Calculated properties

formula	case	theory	remark	log10 of the forward rate constant in s⁻¹ at 200 °C	log10 of the forward rate constant in s⁻¹ at 300 °C	log10 of the forward rate constant in s⁻¹ at 400 °C	log10(k_rev/s⁻¹) at 300 °C, per site at unit coverages	log₁₀ of the reaction probability per gas-surface collision at 300 °C, without blocking by the layer
the reaction CO2* → CO* + O* on Ru(0001) precovered with 5.9 O per nm²	1.02 nm² cell	harmonic transition-state theory on optB88-vdW//rev-vdW-DF2	the same calculation in rev-vdW-DF2 missed its lab check on clean surfaces' barriers; the barrier may be too high, as the path starts above the reactants' lowest state	2.8	4.3	5.4	-0.9	-7.1